[r2SCAN] Sr2YSbO6 (Fm-3m): Y 4d orbital occupancy per atom = 1.4, occupied Y 4d band centre relative to the VBM = -2.57 eV, Sb 5s orbital occupancy per atom = 0.6, occupied Sb 5s band centre relative to the VBM = -7.25 eV, Sb 5p orbital occupancy per atom = 1.0, occupied Sb 5p band centre relative to the VBM = -4.15 eV